Computed values

According to SevenNet-0 (machine-learned potential), Ba4Ag (space group Pm-3m, cubic) has an atomic volume of 55.7 Å3/atom.

According to r²SCAN, orthorhombic barium disilicide ((010) in-plane biaxial strain of -1.6%) has a strain-induced change in total energy of 3.158 meV per atom and a ⟨σ_∥⟩ (tension positive) of -1.111 GPa.

According to r²SCAN, LaPtAs (space group P-6m2, hexagonal) has a near-Fermi-level density of states (DOS, window half-width ≈ 0.2 eV) of 0.325 states/eV per atom, a mean Fermi velocity ⟨v_F⟩ of 3.435 10⁵ m/s, a Drude plasma energy ħω_p averaged over directions of 2.378 eV, an intraband plasma energy for polarisation parallel to the basal plane of 2.558 eV, an intraband plasma energy for polarisation parallel to the c axis of 1.970 eV and a ⟨ρλ⟩ (orientational average) of 37.54 10⁻¹⁶ Ω m².

At the WC level, CaZnGe (space group F-43m, cubic) shows a near-Fermi-level density of states (DOS, window half-width ≈ 0.2 eV) of 0.109 states/eV per atom.

At the GGA-PBEsol level, Ti4NiAl (space group I422, tetragonal) shows a C33 of 168.6 GPa, a C44 of 16.48 GPa, a Drude plasma energy ħω_p averaged over directions of 2.283 eV, an intraband plasma energy for polarisation parallel to the basal plane of 1.777 eV, an intraband plasma energy for polarisation parallel to the c axis of 3.052 eV and a ⟨ρλ⟩ (orientational average) of 14.82 10⁻¹⁶ Ω m².

According to r²SCAN, ZrNbAs (space group I4/mmm) has a calculated VBM–CBM gap of 0.00 eV.

According to r2SCAN+rVV10, Cd3MgS3Te (space group R3m, rhombohedral) has a ΔE_f of -0.92 eV per atom.

At the PET-MAD-S 1.6 (machine-learned potential) level, NaGaSe2 (space group I-42d, tetragonal) shows an atomic volume of 26.5 Å3/atom.

At the SCAN+rVV10 level, YZn2Ge (space group P4/mmm, tetragonal) shows a near-Fermi-level density of states (DOS, window half-width ≈ 0.2 eV) of 0.264 states/eV per atom and a mean Fermi velocity ⟨v_F⟩ of 9.703 10⁵ m/s.

According to MN15-L, ordered Cd0.25Zn0.75Te (space group P-4m2, tetragonal) has a calculated VBM–CBM gap of 1.59 eV.

At the LDA level, VPbO2 (space group R-3m, rhombohedral) ([11-20] axis strained uniaxially by -2%) shows a near-Fermi-level density of states (DOS, window half-width ≈ 0.2 eV) of 0.897 states/eV per atom, a mean Fermi velocity ⟨v_F⟩ of 2.304 10⁵ m/s, a spin polarization near the Fermi level of 89.18 % and a maximum spin magnetic moment on a single atom of 1.661 Bohr magnetons.

Experimentally, Si3N4 (c (cubic), Fd-3m) has a band gap of 4.8 eV. At the DD-RSH-CAM level, β-silicon nitride (space group P63/m, hexagonal) shows a calculated smallest valence-to-conduction band gap at the same k-point of 7.239 eV.

At the HSE level, Ba2TaVN6 (space group Amm2, orthorhombic) shows a calculated VBM–CBM gap of 0.71 eV.

At the EAM (force field) level, Fe3CoNi2 (space group P4/mmm) shows a softest optical mode frequency at q = 0 (negative if unstable) of 100.2 1/cm.

According to GGA-PBEsol, ZrTaC2 (space group P4mm, tetragonal) has a ρ(300 K) of 22.4 μΩ-cm.

At the DD-RSH-CAM level, Mg2SrS3 (space group P-3m1, trigonal) shows a calculated VBM–CBM gap of 3.96 eV.

At the MS1 level, MgBePb2P4 (space group I-4) (remark: doubtful) shows a CBM effective mass of 0.23 m_e.

According to evGW0@r2SCAN, half-Heusler TaIrGe (lattice fixed to that of TaIrSi) has a calculated smallest valence-to-conduction band gap at the same k-point of 2.354 eV.

According to SevenNet-l3i5+D3(BJ) (machine-learned potential), LiSr2AsO (space group P4/mmm) has an atomic volume of 20.7 Å3/atom.

According to PET-MAD-S 1.6 (machine-learned potential), MgHg4Se2Te3 (space group I-4m2, tetragonal) has a ΔE_f of -0.39 eV per atom.

At the MACE-MPA-0 (machine-learned potential) level, Li2GaScO4 (space group I-4, tetragonal) shows a B_0 of 84 GPa.

According to mBJ, Ga3AlSb3As (space group Pm) has a directionally averaged hole effective mass (harmonic mean) of 0.141 m_e.

At the HSE level, La3NiAg2 (space group P4/mmm, tetragonal) shows a near-Fermi-level density of states (DOS, window half-width ≈ 0.2 eV) of 0.824 states/eV per atom.

At the GGA-PBEsol level, LaCu2BiO2Se2 (space group P4mm) (+0.5% biaxial strain in the (100) plane) shows a calculated VBM–CBM gap of 0.21 eV.

According to GGA-PBEsol, CaCuF6 (space group R-3, rhombohedral) ((0001) in-plane biaxial strain of +0.8%) has an atomic volume of 13.3 Å3/atom.

According to r²SCAN, NbZr5N6 (space group P4/mmm, tetragonal) has an atomic volume of 11.8 Å3/atom.

According to PET-MAD-S 1.6 (machine-learned potential), ordered MgSe0.5S1.5 (space group Pm, monoclinic) has a G_VRH of 19.97 GPa, an E_Hill of 53.88 GPa, a max. Γ phonon freq. (computed cell) of 480.8 1/cm, a mixing enthalpy with respect to R-3m MgSe2 and R-3m MgS2 of 14.99 meV per atom, a ν_VRH of 0.349 and a speed of sound (longitudinal, polycrystalline) of 5.466 km/s.

At the HSE level, GaAl3N2Sb2 (space group Cmm2, orthorhombic) shows a softest optical mode frequency at q = 0 (negative if unstable) of -92.59 1/cm.

At the DD-RSH-CAM level, Fr2YInI6 (space group Fm-3m) shows a calculated smallest valence-to-conduction band gap at the same k-point of 3.958 eV.

According to HSEsol, WMoN (space group Imma, orthorhombic) has a calculated VBM–CBM gap of 0.00 eV.

At the HSE06+D3(BJ) level, Ti2Sn3S10 (space group P-3m1, trigonal) (lattice fixed to that of Hf2Sn3S10) shows a calculated smallest valence-to-conduction band gap at the same k-point of 1.282 eV.

At the PET-OMat-S (machine-learned potential) level, Mg2Ni4As3P (space group Amm2) shows an atomic volume of 15.3 Å3/atom.